We ran HSE06 hybrid DFT on NbTi5C6 (P-3m1) (+3% uniaxial strain along [0001]) and found that its calculated E_gap is 0.00 eV.
When Ge1 Ir1 Ta1 (F-43m, cubic) (+2% equibiaxial strain in (110), other strain components zero) is calculated with r2SCAN meta-GGA, the E_strain is 20.93 meV/atom and the average in-plane stress (tensile positive) is 8.952 GPa.
When Ge3 Ni1 Se2 Te2 (Cm, monoclinic) (with the lattice vectors of SnGe3Se2Te2) is calculated with HISS (remark: doubtful), the calculated E_g^dir is 0.865 eV.
We ran PET-OMAD-S+D3(BJ) (machine-learned potential) on chalcopyrite silver gallium selenide (uniaxially strained by +0.8% along [110]) and found that its E_strain is 0.244 meV/atom and its tension-positive uniaxial stress is 0.436 GPa.
When FeCo3Pt2 (P2/m) is calculated with r2SCAN meta-GGA (remark: doubtful: the cells may differ in a second way, such as a distortion that only some of them made, so their differences needn't come from the stated change), the lowest Γ-point phonon frequency excluding acoustic modes (imaginary reported as negative) is 73.96 1/cm.
We ran r2SCAN meta-GGA on hafnium monosilicide (Cmcm, orthorhombic) and found that its a-axis lattice constant is 3.695 angstrom, its lattice parameter b is 9.797 angstrom, its length of lattice vector c is 3.727 angstrom, its density is 10.17 g/cm³ and its average nearest-neighbour interatomic distance is 2.558 angstrom. Measurements on HfSi (FeB type, Pnma) find a density of 10.27 g/cm³.
We ran PET-OMat-S (machine-learned potential) on Al2 In3 P2 Sb3 (R3m, rhombohedral) (+3% axial strain along [1-100] at fixed cross-section) (remark: without LO-TO splitting) and found that its maximum zone-center phonon frequency (no LO-TO splitting) is 394 1/cm.
When niobium disulfide (P63/mmc, hexagonal) is calculated with DFT-LDA, the near-Fermi-level density of states (DOS, window half-width ≈ 0.4 eV) is 0.574 states/eV per atom.
When PSe2S3F (P1) is calculated with rVV10, the lowest Γ-point phonon frequency excluding acoustic modes (imaginary reported as negative) is 28.57 1/cm.
When Rh1 V2 (Fd-3m, cubic) is calculated with PET-OMat-S (machine-learned potential), the bulk modulus is 193 GPa.
When Ga1 In1 Se2 Te1 (Cm, monoclinic) is calculated with optPBE-vdW, the cell volume per atom is 29.6 Å^3/atom.
When Ga2 N1 Sb1 (Pmc21, orthorhombic) (uniaxially strained by +1.2% along [100]) is calculated with HSE06 hybrid DFT, the calculated E_gap is 0.00 eV.
We ran r2SCAN meta-GGA on Cu3In2 (P-3m1) and found that its cell volume per atom is 16.6 Å^3/atom.
When aluminum niobate (Cmmm, orthorhombic) is calculated with SCAN+rVV10, the enthalpy of formation is -3.16 eV atom⁻¹.
We ran r2SCAN meta-GGA on Sb1 Sr1 Ti1 (I4/mmm, tetragonal) (with the lattice vectors of SrScSb) (remark: without LO-TO splitting) and found that its maximum zone-center phonon frequency (no LO-TO splitting) is 187 1/cm.
When Br4 Ge1 K2 (C2/m, monoclinic) is calculated with PET-MAD-S 1.6 (machine-learned potential), the cell volume per atom is 31.9 Å^3/atom.